r2SCAN+rVV10 predicts that amorphous Al50Si28P12B10 oxide (remark: a learned potential made the glass) has a density of 2.494 g/cm³, a Young's modulus of 84.9 GPa, a mean coordination of the cations of 4.09, a mean bond length of 1.679 Å and a formation energy of -2.94 eV/atom. DFT-r2SCAN gives amorphous Co44Fe37B19 (remark: a learned potential made the glass) a density of 7.895 g/cm³, a mean coordination of 12.3, a mean bond length of 2.446 Å and a formation energy of 0.0147 eV/atom. DFT-r2SCAN gives melt-quenched amorphous B$_{0.57}$N$_{0.38}$H$_{0.05}$ (3.420 g/cc) (remark: a learned potential made the glass) a static dielectric constant of 10.2. a learned potential gives melt-quenched amorphous Ge$_{18}$Se$_{14.8}$Te$_{67.2}$ a density of 5.190 g/cm³, a number density of 28.28 atoms/nm³ and a mean coordination of 2.513. DFT-r2SCAN gives melt-quenched amorphous SiO$_{2}$-B$_{2}$O$_{3}$ (32.5 mol% B$_{2}$O$_{3}$, balance SiO$_{2}$) (remark: a learned potential made the glass) a static dielectric constant of 3.56. DFT-r2SCAN predicts that amorphous TiO2-doped SiO2 (5 mol% TiO2) (remark: a learned potential made the glass) has a formation energy of -2.934 eV/atom. r2SCAN with HSE06's shift gives amorphous Ga27Ge5Te47Se21 (remark: a learned potential made the glass) a refractive index at 1550 nm of 3.671. r2SCAN with HSE06's shift predicts that melt-quenched amorphous Ga$_{0.1}$Ge$_{0.2}$Sb$_{0.4}$S$_{0.3}$ (remark: a learned potential made the glass) has a refractive index at 1550 nm of 4.308. DFT-r2SCAN predicts that melt-quenched amorphous Mo$_{0.6}$B$_{0.4}$ (remark: a learned potential made the glass) has a density of 8.608 g/cm³, a mean coordination of 11.7, a mean bond length of 2.559 Å and a formation energy of -0.0905 eV/atom. r2SCAN+rVV10 predicts that amorphous Zr80Te20 oxide (remark: a learned potential made the glass) has a density of 5.512 g/cm³, a Young's modulus of 105 GPa, a mean coordination of the cations of 6.12, a mean bond length of 2.114 Å and a formation energy of -3.14 eV/atom. r2SCAN with HSE06's shift gives melt-quenched amorphous SiO$_{2}$-BaO (35 mol% BaO, balance SiO$_{2}$) (remark: a learned potential made the glass) a computed Tauc gap of 6.16 eV and a refractive index at 633 nm of 1.619. r2SCAN with HSE06's shift gives melt-quenched amorphous Si$_{0.5}$Al$_{0.29}$Y$_{0.21}$O$_{x}$N$_{y}$ (N/(N+O) = 0.12) (remark: a learned potential made the glass) a computed Tauc gap of 5.78 eV and a refractive index at 633 nm of 1.709.